Computed values

According to DFT-PBEsol, BaLaTe2 (R-3m) has a computed bandgap of 0.00 eV.
At the HISS level, a CoPS(010) slab (Pmn21, #31) (13.1 Å thick) shows a computed bandgap of 0.00 eV. As measured, bulk CoPS (pyrite-type derivative, tetragonal) has a band gap of 0.4 eV (298 K).